Calculated properties

| crystal | space group | system | theory | remark | ¹⁴N isotropic hyperfine coupling constant [MHz] | nitrogen-14 anisotropic hyperfine parameter (A∥ − a)/2 [MHz] | ¹⁴N NQCC [MHz] | asymmetry parameter of the electric-field-gradient (EFG) tensor | Voronoi atomic spin population ρ [electrons] | atomic s spin population ρ_s (PAW sphere) [electrons] |
|---|---|---|---|---|---|---|---|---|---|---|
| wurtzite AlN | P63mc | Zr on Al's site next to interstitial H, charge +1, spin 1/2, about Cs symmetry, nucleus: N with 4 Al at 1.90 to 1.92 Å and 1 H at 2.04 Å, 2.04 Å from the atom with the most spin, mean of 2 alike | HSE06 | this charge is never the stable one | 13.5 | 4.54 | 0.39 | 0.31 | 0.083 | 0.006 |